We ran r²SCAN+rVV10 on ZrCl4 precursor or reactant on a dried a-SiO2 film surface with strained, exposed Si and 1.4 free OH/nm² (coverage 0.69 per nm², intact) (remark: this method missed its lab check; one small patch, and a learned potential made the glass; the surface is metastable, as it has a lower form; at best metastable, as a reacted form is lower in r2SCAN+rVV10) and found that its adsorption energy (negative if bound) is -1.08 eV.
We ran RPBE-D3//r²SCAN+rVV10 on PH3 adsorbed on Si(111) with monolayer CH3 termination of the top Si atoms (coverage 0.87 per nm², intact) (remark: not checked against measurements) and found that its adsorption energy (negative if bound) is -0.14 eV.
We ran rev-vdW-DF2//r²SCAN+rVV10 on MgCp2 adsorbed on amorphous Al2O3 with 7.2 OH per nm² (coverage 0.90 per nm², intact) (remark: not checked against measurements; partly dissociated, with a bond stretched by over 18%; one small patch, and a learned potential made the glass; the surface is metastable, as it has a lower form; a bond of the surface opens) and found that its adsorption energy (negative if bound) is -1.62 eV.